Calculated properties

formula  case  theory  remark  E_ads per O bound as peroxide (vs. bare film + O2, negative if favorable) [eV]
free-standing Hf0.5Zr0.5O2 slab (parent phase: polar orthorhombic Pca21, orientation: (011), cation layers: 8)  [001] polar axis, layer-by-layer Hf/Zr ordering, peroxide-type O adsorption on both faces (3 added O per face per 37 Å²)  PBEsol on r2SCAN+rVV10 geometries  not checked against measurements; includes the effect of the field from its faces' net charge; the bare film is only metastable  0.318